Computed values

According to r2SCAN, V2Ni9Sn (space group P4/mmm) has a sizes of spin moments (with spin-orbit coupling, V) of 0.60 μB and a net spin moment (with spin-orbit coupling) of 1.56 μB per formula unit. According to r2SCAN, ordered In1.75Ga0.25Sn (space group C2/m, monoclinic) has a states at Fermi level with spin-orbit coupling of 0.48 per eV per atom. According to r2SCAN, LaCu2Al4Si (space group P4/nmm, tetragonal) has a calculated band gap of 0.0 eV. At the r2SCAN level, Mg2In6Sn (space group C2/m) shows a plasma frequency of 6.66 eV, a rms Fermi velocity of 10.1 ×10⁵ m/s, a resistivity times mean free path of 12.2 ×10⁻¹⁶ Ω m², a lowest plasma frequency of 5.86 eV, a highest plasma frequency of 7.63 eV and a resistivity times mean free path along best axis of 9.84 ×10⁻¹⁶ Ω m². According to r2SCAN, CrNi2Ru (space group Pmmn, orthorhombic) has a states at the Fermi level of 1.00 per eV per atom. According to r2SCAN+rVV10, C13H10BrNO (space group P2_1, monoclinic) has a calculated least direct gap of 2.54 eV. At the r2SCAN level, Hf3TiFe4 (space group P4/mmm) shows a states at the Fermi level per eV per atom of its element (Hf 5d) of 0.14, a states at the Fermi level per eV per atom of its element (Ti 3d) of 0.22 and a states at the Fermi level per eV per atom of its element (Fe 3d) of 0.19. According to r2SCAN, Y2BiPaO8 (space group P2/m, monoclinic) has a mean Bader basin volume (Y) of 11.9 Å³, a mean Bader basin volume (Bi) of 13.4 Å³, a mean Bader basin volume (Pa) of 14.9 Å³ and a mean Bader basin volume (O) of 12.9 Å³.